{"formula": "dissociation of Ir(cyclo[C(CH2)CHCHCHCH])(COD)* into Ir(COD)* and cyclo[C(CH2)CHCHCHCH]* on the Ir(100) surface", "case": "cod: 1,5-cyclooctadiene", "xc": "optB88-vdW//rev-vdW-DF2", "remark": "this method puts whole depositions too far uphill; an adsorbate's ring lies on the surface, and has nearly left its metal", "reaction energy (each species adsorbed separately) [eV]": -1.11}
{"formula": "reaction Ni(cyclo[CCHCHCHCH])(NO)* → Ni(NO)* + cyclo[CCHCHCHCH]* on Ni/Si-terminated NiSi(010) (axes b < a < c)", "xc": "RPBE//rev-vdW-DF2", "remark": "this method puts whole depositions too far uphill; an adsorbate's ring lies on the surface, and has nearly left its metal", "reaction energy (each species adsorbed separately) [eV]": -0.23}
{"formula": "bond-breaking step that turns adsorbed Hf(NH)I3 into adsorbed Hf(NH)I2 plus iodine adatom on Hf/N-terminated HfN(100)", "xc": "RPBE//rev-vdW-DF2", "remark": "this method puts whole depositions too far uphill", "reaction energy (each species adsorbed separately) [eV]": 0.24}
{"formula": "mono-Cl-terminated Si(100)-(2×1) (one Cl bonded to each dimer atom)", "case": "etch step Cl(g) → Cl (on its neighbour Si), with the surface's Si-Si parted (the first reaction of Cl• near the Si-Si dimer bond of (*O)(*Si)(*SiCl)SiCl; O inserted in one of its back bonds), 1.18 nm² surface cell", "xc": "rev-vdW-DF2//r²SCAN+rVV10", "remark": "not checked against measurements; without the halogen atom's spin-orbit coupling", "reaction energy (from the separated reactants to the product) [eV]": -1.52}
{"formula": "SiH4* + Br* → SiH3* + HBr* reaction on the (131) facet of C54-phase TiSi2 (Si/Ti-terminated, a < b < c)", "xc": "r²SCAN+rVV10//rev-vdW-DF2", "remark": "not checked against measurements", "reaction energy (each species adsorbed separately) [eV]": 1.04}
{"formula": "reaction Rh(cyclo[CH2CH2CHCHCH2CHCHCH])(EtCp)* → Rh(EtCp)* + cyclo[CH2CH2CHCHCH2CHCHCH]* on Rh(100)", "xc": "r²SCAN+rVV10//rev-vdW-DF2", "remark": "this method puts whole depositions too far uphill; a bond is so stretched that an adsorbate may be little more than its pieces", "reaction energy (each species adsorbed separately) [eV]": -0.43}
{"formula": "reaction CN* → C* + N* on Al-terminated D023-ZrAl3(110)", "xc": "optB88-vdW//rev-vdW-DF2", "remark": "not checked against measurements", "reaction energy (each species adsorbed separately) [eV]": -0.64}
{"formula": "dissociation of adsorbed HI into H and I on the mixed Co/Si-terminated (100) surface of CoSi at a precoverage of 6.0 I per nm²", "case": "surface cell area 1.17 nm²", "xc": "optB88-vdW//rev-vdW-DF2", "remark": "not checked against measurements", "reaction energy (each species adsorbed separately) [eV]": -0.02}
{"formula": "the reaction Si(CH3)3(OC(CH3)(CHC(CH3)(O)))* → Si(CH3)2(OC(CH3)(CHC(CH3)(O)))* + CH3* on Co(0001)", "xc": "optB88-vdW//rev-vdW-DF2", "remark": "not checked against measurements", "reaction energy (each species adsorbed separately) [eV]": -0.04}
{"formula": "amorphous Si3N4 with 4.3 NH2 and 4.3 NH per nm²", "case": "etch step (*N)SiF3 + H2O(g) → *NH + SiF3(OH)(g) (H2O breaking the last Si-N back bond; once the site has reacted with 2 HF), at the Si that starts bonded to F at 1.57, F at 1.58, F at 1.59 and N at 1.68 Å, whose 1.68 Å bond breaks, 1.16 nm² cell", "xc": "RPBE//r²SCAN+rVV10", "remark": "not checked against measurements; its edge-sharing tetrahedra may be unusually reactive; one patch of a glass that a learned potential made; one site of one small amorphous model; the reference surface relaxed to a lower form; the surface is metastable, as it has a lower form", "reaction energy (from the separated reactants to the separated products) [eV]": -1.04}
{"formula": "the reaction CH3N* → CH2N* + H* on Al/Cu-terminated η2-CuAl(001) (axes b < c < a)", "xc": "RPBE//rev-vdW-DF2", "remark": "not checked against measurements", "reaction energy (each species adsorbed separately) [eV]": 0.18}
{"formula": "elementary step SiH4* → SiH3* + H* on the Si termination of tetragonal MoSi2(112) at 4.8 nm⁻² Cl precoverage", "case": "surface cell area 1.24 nm²", "xc": "rev-vdW-DF2", "remark": "not checked against measurements; the surface itself rearranges; the layer rearranges into a higher form than its reference, and a lower one may exist", "reaction energy (each species adsorbed separately) [eV]": -0.31}